First-principles data

1. SrCoN (Cmcm): r2SCAN energy of formation -0.56 eV/atom
2. CsPbF<sub>3</sub> (Amm2): r2SCAN+rVV10 energy of formation -2.73 eV/atom
3. AlSe (P6<sub>3</sub>/mmc): HSE06+D3 energy of formation -0.78 eV/atom
4. Li<sub>2</sub>Sn(OH)<sub>6</sub>·2H<sub>2</sub>O (P2<sub>1</sub>/c): r2SCAN+rVV10 energy of formation -1.40 eV/atom
5. Na2InIrS4 (R-3m): r2SCANh energy of formation -1.00 eV/atom
6. BaIr3Al4 (P4/mmm): SCAN energy of formation -0.79 eV/atom
7. VO2 (P21/c): r2SCAN energy of formation -2.62 eV/atom; vs observed: VO2 (alpha, monoclinic, P21/c): formation enthalpy -717.6 kJ/mol (298 K)
8. GeSbSe (Pnna): HSE06+D3 energy of formation -0.12 eV/atom